DFT results

| Formula | System | Method | Remark | C_Q(¹⁷O) [MHz] |
|---|---|---|---|---|
| glassy InGaZnO4 | O atom (bonded to 3 In; 3.28 Å from the defect) at an O vacancy holding one H (charge -1; as H on metal; the missing O was bonded to 1 In, 1 Ga and 1 Zn; nearest metals In at 1.6 Å, Ga at 1.7 Å, Zn at 2.5 Å, Zn at 2.7 Å and Ga at 3.7 Å) | HSE06 on r²SCAN geometries | such values missed their lab check; a learned potential made the glass; metals trap two of the electrons, and in HSE06 such forms are almost never as stable as charge +1 | 5.85 |